DFT results

HSE06 hybrid DFT gives GaAlB3N5 in R3m (at 20 GPa) a theoretical Eg (direct) of 4.863 eV.
PET-OMAD-S (machine-learned potential) predicts that Au3Li in P4/mmm, tetragonal has an E_f of -0.24 eV atom⁻¹.
r²SCAN+rVV10 gives Na2Mg2SbAs in P4mm, tetragonal (m/n superlattice, m = 1, n = 1) an atomic volume of 24.7 A^3/atom.
HSE06 hybrid DFT predicts that chalcopyrite AgInS2 in I-42d has a theoretical Eg (direct) of 1.550 eV. When AgInS2 (I-42d) is measured, the band gap is 1.9 eV (chalcopyrite, 298 K, low-temperature form).
r2SCAN meta-GGA gives LaHgAsO in P4/nmm, tetragonal an E_f of -1.83 eV atom⁻¹.
DFT-LDA gives CsZnSb in F-43m, cubic an atomic volume of 32.1 A^3/atom.
rVV10 predicts that ordered GaSe0.75S0.25 in P63mc, hexagonal ((0001) in-plane biaxial strain of -2.4%) has an atomic volume of 24.0 A^3/atom.
GGA-PBEsol predicts that Cd4SnS3Se2 in Imm2, orthorhombic (in the Pb4SnS3Se2 lattice) has an electronic density of states near the Fermi level (within about 0.2 eV) of 0.077 states/eV per atom.
r2SCAN meta-GGA predicts that Zr4NbV3W4 in P2/m, monoclinic has a theoretical electronic band gap of 0.00 eV.
GGA-PBEsol gives Ba2MgS2I2 in I4/mmm, tetragonal an electron effective mass of 0.48 m_0.
r2SCAN meta-GGA gives SrInGaSe4 in I222, orthorhombic a mean interatomic distance between gallium and its 4 nearest neighbouring atoms of 2.430 Å.
HSE06 hybrid DFT gives CdSc2O4 in Fd-3m, cubic a theoretical electronic band gap of 4.49 eV.
r2SCAN meta-GGA gives CoSb2 (cobalt diantimonide) in I4/mcm, tetragonal an electronic density of states near the Fermi level (within about 0.2 eV) of 0.840 states/eV per atom.
r2SCAN meta-GGA gives BaLaHf2O5 in P4/mmm a ρab (phonon-limited, 300 K) of 57.53 μΩ cm, a phonon-limited resistivity along the c axis at 300 K of 1547 μΩ cm and an electron MFP at 300 K of 6.319 nm.
r2SCAN meta-GGA gives CoPt3Al4 in R3 (at 3 GPa) a wavenumber of the lowest-lying optical phonon at the Brillouin zone centre (negative if imaginary) of 100.8 cm⁻¹.
GGA-PBEsol gives Ca2SbBr in R-3m, rhombohedral an elastic stiffness c13 of 18.28 GPa, an elastic stiffness c33 of 36.59 GPa, an elastic stiffness c44 of 15.55 GPa, a Voigt-Reuss-Hill Poisson ratio ν_VRH of 0.275, a vL (polycrystal) of 3.563 km s⁻¹ and a shear sound speed (polycrystalline) of 1.984 km s⁻¹.
r²SCAN+rVV10 predicts that NiCo5 in P2/m, monoclinic has a magnetic moment of 1.64 μB per atom.
evGW@r²SCAN gives Ca6S5Te in C2/m a theoretical Eg (direct) of 4.729 eV.
r2SCAN meta-GGA predicts that CdPt in P4/mmm has an electronic density of states near the Fermi level (within about 0.4 eV) of 0.251 states/eV per atom.
r2SCAN meta-GGA predicts that Ru2Al3 in I4/mmm, tetragonal (uniaxially strained by +2% along [100]) has a wavenumber of the lowest-lying optical phonon at the Brillouin zone centre (negative if imaginary) of 144.7 cm⁻¹.
GGA-PBEsol gives SrCaAlNbO6 in F-43m, cubic (remark: doubtful) a directional harmonic mean hole mass ⟨1/mh*⟩⁻¹ of 1.133 m_0.
AFQMC gives SrSbBiO6 in P312, trigonal a cohesive energy of 4.363 eV atom⁻¹.
DD-r²SCANH gives BaSr2O3 in Immm, orthorhombic a theoretical Eg (direct) of 4.875 eV.
HSE03 predicts that FrRb3TeSe in I212121, orthorhombic has a theoretical electronic band gap of 2.13 eV.